Simulation summary

Formula & Space group & Case & Method & Remark & ⁶⁹Ga isotropic hyperfine coupling [MHz] & ⁶⁹Ga anisotropic hyperfine parameter b (A∥ = a + 2b) [MHz] \\
\hline
β-gallium oxide & - & substitutional Sr impurity at the Ga site, charge 0, spin 1/2, on the Ga site with 6 O at a mean 2.00 Å, about C1 symmetry, nucleus: Ga with 4 O at 1.81 to 1.90 Å, 1.9 Å from the atom with the most spin & r2SCAN on HSE06 geometries & a lower, rearranged state exists; the isotropic part lacks core polarization; in a test radical the isotropic part was over 25% off the all-electron value & -63.5 & 1.16 \\
gallium nitride (GaN) & - & Mo at an interstitial site, charge +1, spin 1/2, about C3v symmetry, nucleus: Ga with 4 N at 1.82 to 2.20 Å and 1 Mo at 2.30 Å, 2.3 Å from the atom with the most spin, mean of 3 alike & r2SCAN on HSE06 geometries & the isotropic part lacks core polarization; in a test radical the isotropic part was over 25% off the all-electron value & -84.9 & 1.72 \\
zinc-blende GaP & F-43m & O on P's site next to Te on P's site, charge +1, spin 1/2, about C1 symmetry, nucleus: Ga with 3 P at 2.36 to 2.37 Å, with the most spin & HSE & this charge is never the stable one; the isotropic part lacks core polarization & 1649 & 81.4 \\
cubic indium oxide & - & substitutional Ga impurity at the In site next to a substitutional Ga impurity at the In site, charge +1, spin 1/2, on the In site with 6 O at a mean 2.18 Å and the In site with 6 O at a mean 2.19 Å, about C1 symmetry, nucleus: Ga with 6 O at 1.97 to 2.09 Å, part of the defect, 2.08 Å from the atom with the most spin & PBEsol on HSE06 geometries & the isotropic part lacks core polarization & -52.1 & 0.38 \\